Computed values

RPBE//rev-vdW-DF2 gives the reaction Mo(C2H5)I3* → Mo(C2H4)I3* + H* on Mo(110) an activation energy from the adsorbed reactant of 1.00 eV.